Simulation summary

We ran r2SCAN on Co2 N1 Nb4 in Fd$\bar{3}$m and found that its local magnetic moment on Co is 1.41 Bohr magnetons.